With r²SCAN + spin-orbit coupling, we obtain for GaNb$_{4}$S$_{8}$ [F$\bar{4}$3m, cubic] (r2SCAN structure) a ballistic-limit conductance per cross-sectional area, current crossing the (001) plane of 0.177 ×10¹⁵ S/m², a ballistic-limit conductance per cross-sectional area, current crossing the (110) plane of 0.166 ×10¹⁵ S/m² and a ballistic-limit conductance per cross-sectional area, current crossing the (111) plane of 0.163 ×10¹⁵ S/m².
With PBEsol, we obtain for LuHCl [R$\bar{3}$m, rhombohedral] (r2SCAN structure) (remark: without dispersion, so weakly bound layers or chains may lie too far apart) a ballistic-limit conductance per cross-sectional area, current crossing the (0001) plane of 0.0200 ×10¹⁵ S/m², a ballistic-limit conductance per cross-sectional area, current crossing the (10$\bar{1}$0) plane of 0.138 ×10¹⁵ S/m², a ballistic-limit conductance per cross-sectional area, current crossing the (11$\bar{2}$0) plane of 0.137 ×10¹⁵ S/m² and a ballistic-limit conductance per cross-sectional area, current crossing the (10$\bar{1}$1) plane of 0.137 ×10¹⁵ S/m².